First-principles data

r2SCAN+U run on Mn2TiO6 in P42/mnm finished: cell volume per atom = 9.7 Å³/atom